compound, symmetry, case, theory, result
gallium monophosphide, F-43m, "P primary knock-on atom (PKA), bonded to 4 Ga, 144-atom cell at 0 K, kicked about 3° off [100], 52° from pointing at a bonded neighbour, on a line that passes 1.8 Å from the Ga atom 4.2 Å ahead, one trajectory after a recoil of 13.1 eV", r²SCAN molecular dynamics, "final number of gallium vacancies (V_Ga) 0.00; final number of phosphorus vacancies (V_P) 1; number of surviving interstitials, off-site atoms and antisites 3; like-atom replacement count 0.00; final displacement of the primary knock-on atom 4.2 Å"
gallium mononitride, P6_3mc, "Ga primary knock-on atom (PKA), wurtzite structure, bonded to 4 N, 192-atom cell at 0 K, kicked along [-0.52 1 -0.48 0.13], 41° from pointing at a bonded neighbour, on a line that passes 0.5 Å from the Ga atom 3.2 Å ahead, one trajectory after a recoil of 46.9 eV", r²SCAN molecular dynamics, "final number of gallium vacancies (V_Ga) 1; final number of nitrogen vacancies (V_N) 1; number of surviving interstitials, off-site atoms and antisites 3; like-atom replacement count 2; final displacement of the primary knock-on atom 2.9 Å"
gallium(III) antimonide, F-43m, "Ga primary knock-on atom (PKA), bonded to 4 Sb, 144-atom cell at 0 K, kicked along [-1 -0.72 0.65], 11° from pointing at a bonded neighbour, on a line that passes 0.5 Å from the Sb atom 2.6 Å ahead, one trajectory after a recoil of 15.7 eV", r²SCAN molecular dynamics, "final number of gallium vacancies (V_Ga) 1; final number of antimony vacancies (V_Sb) 0.00; number of surviving interstitials, off-site atoms and antisites 2; like-atom replacement count 0.00; final displacement of the primary knock-on atom 2.9 Å"